When dehydrated natrolite (Na2Al2Si3O10) in C2, #5 is calculated with r²SCAN, the C11 is 65.1 GPa, the C12 is 23.1 GPa, the C13 is 31.4 GPa, the C22 is 117 GPa, the C23 is 19.3 GPa and the C33 is 72.5 GPa.
We ran r2SCAN+rVV10 on Na2InAlS4 in I-4 and found that its C11 is 76.9 GPa, its C12 is 30.0 GPa, its C13 is 32.6 GPa, its C33 is 28.4 GPa, its C44 is 20.5 GPa and its C66 is 2.6 GPa.
When Sc3RuSi3 in Pnma is calculated with r²SCAN, the C11 is 230 GPa, the C12 is 75.8 GPa, the C13 is 80.9 GPa, the C22 is 190 GPa, the C23 is 99.6 GPa and the C33 is 217 GPa.
We ran r²SCAN on CrAl2 in Pnma and found that its C11 is 210 GPa, its C12 is 81.2 GPa, its C13 is 17.8 GPa, its C22 is 159 GPa, its C23 is 64.4 GPa and its C33 is 208 GPa.
When orthorhombic Sm3Ru in Pnma, #62 is calculated with r²SCAN, the C44 is 13.2 GPa, the C55 is 29.8 GPa and the C66 is 26.1 GPa.
When monoclinic Sr2PtSbO6 in C2/m, #12 is calculated with r²SCAN, the C46 is 5.4 GPa.
We ran r²SCAN on rhombohedral La4Ag2AuGa in R-3m, #166 and found that its C11 is 87.6 GPa, its C12 is 47.3 GPa, its C13 is 42.9 GPa, its C33 is 94.2 GPa, its C44 is 17.9 GPa and its C14 is -5.3 GPa.
When AgCdAlTe3 in Cm is calculated with r2SCAN+rVV10, the C44 is 17.8 GPa, the C55 is 16.7 GPa, the C66 is 10.6 GPa, the C15 is -2.1 GPa, the C25 is -4.9 GPa and the C35 is 6.3 GPa.
When Mg13Mn in C2/m is calculated with r²SCAN, the C46 is 1.8 GPa.
We ran r²SCAN on spinel cadmium thioaluminate in Fd-3m, #227 and found that its C11 is 113 GPa, its C12 is 76.4 GPa and its C44 is 57.6 GPa.
We ran r2SCAN+rVV10 on TlInP2Se6 in P-1 and found that its C11 is 61.9 GPa, its C12 is 9.1 GPa, its C13 is 13.7 GPa, its C22 is 26.3 GPa, its C23 is 14.0 GPa and its C33 is 60.6 GPa.
We ran r2SCAN+U on triclinic CaCr2(PO4)2 in P-1, #2 and found that its C44 is 50.0 GPa, its C55 is 37.7 GPa, its C66 is 36.3 GPa, its C14 is 0.0 GPa, its C15 is -10.5 GPa and its C16 is 0.9 GPa.